{"formula": "Pu2CeNaSe4", "sg": "P2/m, #10", "xc": "r²SCAN+rVV10", "avg. Bader charge (Na) [e]": 0.85, "avg. Bader charge (Ce) [e]": 1.65, "avg. Bader charge (Pu) [e]": 1.49, "avg. Bader charge (Se) [e]": -1.37}
{"formula": "Mn2LaSiC", "sg": "Cmcm, #63", "xc": "DFT (r2SCAN)", "avg. Bader charge (La) [e]": 1.60, "avg. Bader charge (Mn) [e]": 0.47, "avg. Bader charge (Si) [e]": -1.06, "avg. Bader charge (C) [e]": -1.49}
{"formula": "Al2AuAgCa", "sg": "Imm2, #44", "xc": "DFT (r2SCAN)", "avg. Bader charge (Ca) [e]": 1.43, "avg. Bader charge (Ag) [e]": -0.98, "avg. Bader charge (Au) [e]": -2.03, "avg. Bader charge (Al) [e]": 0.79}
{"formula": "Ir9NiV2", "sg": "P4/mmm, #123", "xc": "DFT (r2SCAN)", "avg. Bader charge (V) [e]": 1.41, "avg. Bader charge (Ni) [e]": 0.38, "avg. Bader charge (Ir) [e]": -0.36}
{"formula": "C14H13BrF4N2O", "sg": "P-1, #2", "xc": "r²SCAN+rVV10", "avg. Bader charge (C) [e]": 0.38, "avg. Bader charge (H) [e]": 0.10, "avg. Bader charge (O) [e]": -1.22, "avg. Bader charge (N) [e]": -1.31, "avg. Bader charge (Br) [e]": 0.05, "avg. Bader charge (F) [e]": -0.68}
{"formula": "IrSnS4", "sg": "C2/m, #12", "xc": "r²SCAN+rVV10", "avg. Bader charge (Sn) [e]": 1.58, "avg. Bader charge (Ir) [e]": 0.67, "avg. Bader charge (S) [e]": -0.56}
{"formula": "NpCs2Br4Cl2", "sg": "C2/m, #12", "xc": "r²SCAN+U", "avg. Bader charge (Cs) [e]": 0.88, "avg. Bader charge (Np) [e]": 2.23, "avg. Bader charge (Br) [e]": -0.66, "avg. Bader charge (Cl) [e]": -0.68}
{"formula": "FeP5O15", "sg": "P21/m, #11", "xc": "r²SCAN+U+rVV10", "avg. Bader charge (Fe) [e]": 2.10, "avg. Bader charge (P) [e]": 3.88, "avg. Bader charge (O) [e]": -1.43}
{"formula": "TiPO4", "sg": "Pnma", "xc": "r²SCAN+U", "avg. Bader charge (Ti) [e]": 2.14, "avg. Bader charge (P) [e]": 3.88, "avg. Bader charge (O) [e]": -1.51}
{"formula": "PbRhLa", "sg": "P-62m, #189", "xc": "DFT (r2SCAN)", "avg. Bader charge (La) [e]": 1.41, "avg. Bader charge (Rh) [e]": -1.11, "avg. Bader charge (Pb) [e]": -0.31}
{"formula": "Sn2BaO3", "sg": "C2/c, #15", "xc": "DFT (r2SCAN)", "avg. Bader charge (Ba) [e]": 1.60, "avg. Bader charge (Sn) [e]": 1.26, "avg. Bader charge (O) [e]": -1.37}
{"formula": "C4H8Cl2N8Zn", "sg": "P-1", "xc": "r²SCAN+rVV10", "avg. Bader charge (Zn) [e]": 1.28, "avg. Bader charge (C) [e]": 1.82, "avg. Bader charge (N) [e]": -1.38, "avg. Bader charge (H) [e]": 0.48, "avg. Bader charge (Cl) [e]": -0.70}